DFT results

2H-NiCsF3 by DFT-PBE → energy of formation -2.17 eV per atom
NbCuCs2Se4 (No. 70) by DFT-HSE06 → calculated least direct gap 2.54 eV
SnMn2Sb (No. 59) by DFT-r2SCAN → density 6.89 g/cm³, cohesive energy 3.19 eV/atom, states at Fermi level 0.351 per eV per atom
K2LiCuS2 (P-4m2) by DFT-r2SCAN → density 2.85 g/cm³, energy above competing phases 52 meV/atom, cohesive energy 3.28 eV/atom
Sr3Mn2O8 (Imm2) by r2SCAN+U → volume 14.2 Å³ per atom
VMoCo2 (Fm-3m) by DFT-r2SCAN → net moment 1.18 μB per atom
TiTl4O4 (No. 8) by DFT-HSE06 → net moment 0.00 μB per atom
LiAlO2 (C2/m) by DFT-r2SCAN → calculated band gap 6.15 eV
CuB9N9I (P3) by r2SCAN+rVV10 → net moment 0.00 μB per atom
CrLi3Cs2Te4 (No. 11) by DFT-r2SCAN → calculated least direct gap 0.39 eV
ordered Rb2.5Na0.5I2 (No. 87) by r2SCAN+rVV10 → net moment 0.00 μB per atom
WCl3 (No. 167) by r2SCAN+U → calculated least direct gap 3.16 eV
FePS4 (No. 23) by r2SCAN+rVV10 → volume 23.9 Å³ per atom
BiInCs2 (No. 76) by DFT-r2SCAN → energy of formation -0.42 eV per atom
InRbTe2 (No. 140) by r2SCAN+rVV10 → bulk modulus 21 GPa
PbTl3SBr3 (No. 160) by optB88-vdW → calculated least direct gap 1.38 eV